Simulation summary

Formula; System; Functional; Quadrupole coupling eQVzz/h of ⁶⁷Zn [MHz]; Field-gradient asymmetry η; Net spin on the atom (in its Voronoi cell) [electrons]; Net s spin on the atom (in its PAW sphere) [electrons]; Net p spin on the atom (in its PAW sphere) [electrons]; Net d spin on the atom (in its PAW sphere) [electrons]
zincite (zinc monoxide); gallium-nitrogen pair (Ga_Zn–N_O), charge +1, spin 1/2, about Cs symmetry, nucleus: Zn with 3 O at 1.93 to 1.94 Å and 1 N at 2.15 Å, 2.15 Å from the atom with the most spin; HSE06; 35.4; 0.22; 0.057; -0.005; 0.023; 0.035